DFT results

- indium fluoride InF3 [#167], Sn atom occupying an In lattice site (SnIn), with 25% tin: r2SCAN meta-GGA calculated widest gap near the Fermi level 4.176 eV, calculated gap between filled and empty levels 0.000 eV [measured: undoped InF3 (R-3c): band gap = 8.2 eV]
- scandium yttrium aluminum nitride ScYAlN3 [#156], Zn atom occupying an Y lattice site (ZnY), 1/4 substitution: DFT (PBE) calculated widest gap near the Fermi level 0.631 eV, calculated gap between filled and empty levels 0.000 eV